{"formula": "amorphous InGaZnO4 with a low mass density of 4.75 g cm⁻³", "case": "O atom (bonded to 2 Ga and 1 Zn; 2.91 Å from the defect) at an O vacancy holding one H (charge -1; as H on metal; the missing O was bonded to 2 In and 1 Zn; nearest metals In at 2.1 Å, In at 2.1 Å, Zn at 2.2 Å, Zn at 2.7 Å and Zn at 3.6 Å)", "xc": "DFT (r2SCAN)", "remark": "such values missed their lab check; a learned potential made the glass; metals trap two of the electrons, and in HSE06 such forms are almost never as stable as charge +1", "¹⁷O NMR quadrupolar coupling parameter C_Q [MHz]": -4.09, "quadrupole asymmetry parameter η": 0.66}
{"formula": "zinc-blende CdS", "case": "H dopant on a S site", "xc": "r²SCAN with HSE06 band edges + a hydrogenic model with r²SCAN's band mass", "remark": "this method missed its lab check", "(+/0) thermodynamic transition level above the valence band edge [eV]": 2.08, "(+/0) thermodynamic transition level below the conduction band edge [eV]": 0.03}
{"formula": "wurtzite AlN with Mg on 12.5% of the cation sites and Hf on 12.5% of the cation sites", "case": "stress-free, one quasi-random Al36Mg6Hf6N48 cell", "xc": "r²SCAN+rVV10", "average Born effective charge of Al perpendicular to the c axis [e]": 2.59, "mean BEC of Al along c [e]": 2.74, "average Born effective charge of Hf perpendicular to the c axis [e]": 3.50, "mean BEC of Hf along c [e]": 4.03, "average Born effective charge of Mg perpendicular to the c axis [e]": 1.82, "mean BEC of Mg along c [e]": 2.03}
{"formula": "wurtzite AlN with Y on 16.7% of the cation sites", "case": "(0001) film at -1% biaxial strain, one quasi-random Al40Y8N48 cell, single domain", "xc": "DFT-PBEsol", "remark": "not checked against measurements", "e33 [C/m²]": 1.68, "e31 [C/m²]": -0.81, "e15 [C/m²]": -0.49, "e31,f [C/m²]": -1.52}